First-principles data

Crystal  Space group  Theory  Volume [Å³/atom]
Cs2KRbMg2Cd2Sb4  No. 42  BEEF-vdW  37.0
hafnium tantalum silicide HfTaSi  No. 46  N12  17.0
rubidium calcium tin selenide Rb2CaSn2Se4  No. 12  PBEsol  31.1
PdPtCu2O4  P2/m  r2SCAN  11.1
HfCoAs  Pnma  PBEsol  14.4
manganese cobalt iridium silicide Mn3CoIr2Si6  No. 12  r2SCAN  11.4
lead cadmium tin sulfide PbCdSn2S4  No. 12  LDA  22.9
Ir-Sn compound Ir2Sn  No. 62  r2SCAN  16.0